First-principles data

Ag_i in amorphous Cu50Zr50 (relaxed from the largest voids, mean over sites) was studied in RPBE on r2SCAN geometries (remark: not checked against measurements; a learned potential made the glass), where its heat of solution relative to bulk Ag equals 0.52 eV.
The reaction O-[C3H7Cl2Si]* + MoO2Cl2 → O-MoOCl2(O[C3H7Cl2Si])* at a full inhibitor layer of trichloro(propyl)silane (bound by Si(nPr)Cl3 + H* → SiC3H7Cl2* + HCl; 2.7 per nm²), less one molecule per cell, on non-crystalline Al2O3 with 7.2 surface OH groups per square nanometer (1.11 nm² cell) was studied in ωB97M-V//r2SCAN+rVV10 (remark: not checked against measurements; from a constrained structure, not a true saddle; one patch of a glass that a learned potential made; the slab has a lower form), where its transition-state level, with the zero of energy at the separated reactants equals -0.12 eV and its transition-state energy relative to the adsorbed state equals 1.01 eV.
Within HSE06 + Boltzmann transport with a constant mean free path, D024 ZrPt3 (space group P63/mmc) (r2SCAN structure) (remark: the same calculation in r2SCAN missed its lab check; so anisotropic that a polycrystal's value can lie far from the mean) is found to have a nH(295 K) from the magnitude of the mean Hall coefficient of 1.25 ×10²² cm⁻³ and a Hall mobility per nm of mean free path at 295 K of 0.790 cm² V⁻¹ s⁻¹.
gaseous Mo(NtBu)(NMe2)2 (name: (tert-butylimido)bis(dimethylamido)molybdenum) was studied in ωB97M-V without VV10//ωB97X-D3(BJ) (remark: not checked against measurements; a ground state's spin is unsure), where its mean static electronic polarisability equals 27.8 Å^3.
the reaction TaFCl2(g) → TaCl2(g) + F(g) was studied in CCSD(T)//ωB97X-D3(BJ) (remark: not checked against measurements; a ground state's spin is unsure), where its D_0 equals 6.41 eV.
oxygen in-diffusion at Ir(111) (the most weakly bound atom of an adsorbed layer of 5.2 O atoms/nm² (3 per cell), with the others left on the surface, from its most stable site on the surface to that up to 2.15 Å deep) was studied in RPBE + harmonic transition-state theory on rescaled rev-vdW-DF2 geometries and vibrations (remark: not checked against measurements; rough, as the saddle is mainly a motion of other atoms), where its log₁₀(k/s⁻¹) at 200 °C equals -20.4, its log₁₀(k/s⁻¹) at 300 °C equals -14.6 and its log₁₀(k/s⁻¹) at 400 °C equals -10.5.
Within DFT-r2SCAN, the F-O pair (interstitial F and interstitial O) in CuAl2 (space group I4/mcm) (θ phase structure, 96-site supercell) (remark: not checked against measurements; only an order of magnitude, with no vibrational entropy) is found to have a log₁₀ Keq for the pairing reaction X + Y ⇌ XY at 100 °C (dilute limit, concentrations normalized per host atom) of 5.2 and a log₁₀ Keq for the pairing reaction X + Y ⇌ XY at 400 °C (dilute limit, concentrations normalized per host atom) of 3.2.
Within DFT-r2SCAN, vacancy-assisted ruthenium migration in dititanium nitride (space group P42/mnm, no. 136) (on Ti's site, paired with a vacancy of Ti) (remark: not checked against measurements) is found to have a binding energy of the solute–vacancy pair (positive values mean binding) of 0.48 eV.